According to HSE06, the (010) face of orthorhombic Nb-Fe compound Nb8Fe in Fmmm (9.7-Å-thick slab) (remark: doubtful: it includes the strain energy of another functional's geometry) has a surface formation energy of 2.44 J m⁻².